First-principles data

At the r2SCAN+rVV10 level, a gain peak (mostly the symmetric C-H stretch of CH3 bonded to Si) in the infrared difference spectrum (after less before, reacting groups only, field normal to the surface, 20 cm-1 line width) of the step O-H* + SiMe3(NEt2) → O-SiMe2(NEt2)* + CH4 on (101) surface of α-cristobalite SiO2 with 4.9 Q³ silanols/nm² (1.6 nm² cell) (remark: not checked against measurements; the product may have lower forms) shows an increase in infrared intensity per cell (equivalent single line of the same height) of 19 km/mol.

At the r2SCAN+rVV10 level, a gain peak (mostly the antisymmetric Ge-H stretch of GeH3 bonded to Ge) in the infrared difference spectrum (after less before, reacting groups only, field normal to the surface, 20 cm-1 line width) of the step Ge2H6(g) → Ge2H5* + H* (at the two atoms of one dimer (bare Si and bare Si)) on Si(001)-(2×1) surface terminated with hydrogen except at the reaction site (2.4 nm² cell) (remark: not checked against measurements; the product may have lower forms) shows an increase in infrared intensity per cell (equivalent single line of the same height) of 81 km/mol.

According to r2SCAN+rVV10, a gain peak (mostly the umbrella of CH3 bonded to N) in the infrared difference spectrum (after less before, reacting groups only, field normal to the surface, 20 cm-1 line width) of the step Hf(NMe2)4 → Hf(NMe2)3* + NMe2* on pristine AlN(10-10) (0.9 nm² cell) (remark: not checked against measurements; the product may have lower forms) has an increase in infrared intensity per cell (equivalent single line of the same height) of 4.4 km/mol.

According to r2SCAN+rVV10, a gain peak (mostly the symmetric N-H stretch of weakly hydrogen-bonded NH2 bonded to Si) in the infrared difference spectrum (after less before, reacting groups only, field normal to the surface, 20 cm-1 line width) of the step N-H* + HfBr4 → N-HfBr3* + HBr on β-Si3N4(0001) with 6.0 NH2/nm² and 6.0 NH/nm² (1.5 nm² cell) (remark: not checked against measurements; the product may have lower forms) has an increase in infrared intensity per cell (equivalent single line of the same height) of 26 km/mol.

According to r2SCAN+rVV10, a gain peak (mostly the antisymmetric C-H stretch of CH3 bonded to N) in the infrared difference spectrum (after less before, reacting groups only, field normal to the surface, 20 cm-1 line width) of the step Hf(NEtMe)4 → Hf(NEtMe)3* + NEtMe* on bare p(2x2) Ge(100) slab with buckled Ge–Ge dimers (1.3 nm² cell) (remark: not checked against measurements; the product may have lower forms) has an increase in infrared intensity per cell (equivalent single line of the same height) of 13 km/mol.

According to r2SCAN+rVV10, a gain peak (mostly the O-H stretch of weakly hydrogen-bonded OH bonded to two Al) in the infrared difference spectrum (after less before, reacting groups only, field normal to the surface, 20 cm-1 line width) of the step O-SiMe3* + Al2Me6 → O-Al2Me5* + SiMe4 (earlier: SiMe3(NMe2) binds at O-H and loses NMe2 as HNMe2) on (0001)-oriented α-Al2O3 with a hydroxylated surface (15.3 bridging OH sites/nm²) (1.4 nm² cell) (remark: not checked against measurements; the product may have lower forms) has an increase in infrared intensity per cell (equivalent single line of the same height) of 95 km/mol.